Computed values

wurtzite AlN, defect pair of a substitutional Sc impurity at the Al site and a substitutional Be impurity at the Al site, charge +1, spin 1, about C1 symmetry, nucleus: Al with 4 N at 1.85 to 1.94 Å, 3.81 Å from the atom with the most spin / r2SCAN on HSE06 geometries / quadrupole coupling eQVzz/h of ²⁷Al: 7.14 MHz / net spin on the atom (in its Voronoi cell): -0.003 electrons